First-principles data

Q: What does HSE06//r²SCAN+rVV10 give for the removal of one surface atom as H2O(g) on tetragonal SrTiO3(001) with a SrO top layer, initially bare, after 2.5 HCl per nm² are adsorbed (1.21 nm² supercell) (remark: not checked against measurements; an upper bound)?
A: The removal energy (at the easiest site found, with any ligands taken from the surface) is 1.13 eV.

Task: estimate the RPBE//r²SCAN+rVV10 result for the removal of one surface atom as RuI4(g) on I-adsorbed Ru(0001) (θ = 5.3 I/nm², initially adsorbate-free surface) (0.76 nm² supercell) (remark: not checked against measurements; an upper bound).
Answer: removal energy (at the easiest site found, with any ligands taken from the surface) 8.71 eV